a dielectric-dependent hybrid + SOC predicts that the KTaO₃/Na₀.₅K₀.₅TaO₃ heterojunction grown on PbTiO₃(001) (remark: this method failed a lab check: barrier for electrons) has a conduction band offset (Na0.5K0.5TaO3 relative to KTaO3) of 0.140 eV. r2SCAN+rVV10 predicts that Zr₅Ge₃(101̄0) [P6₃/mcm] on MgGeP₂(001) [I4̄2d] has a shortest distance across the interface of 2.26 angstrom and a dipole-induced potential shift at the interface of -0.78 eV.